First-principles data

Calculations on an O atom (bonded to 3 In and 1 Zn; 3.67 Å from the defect) at interstitial H (charge -1; as H on metal; nearest metals Zn at 1.7 Å, In at 1.9 Å, Zn at 2.9 Å, In at 2.9 Å and In at 3.4 Å) in low-density non-crystalline InGaZnO4 (mass density 5.53 g/cm³) with HSE06 on r²SCAN geometries (remark: such values missed their lab check; a learned potential made the glass; usually not the lowest form at this charge) yield a quadrupole coupling C_Q of ¹⁷O of -2.18 MHz.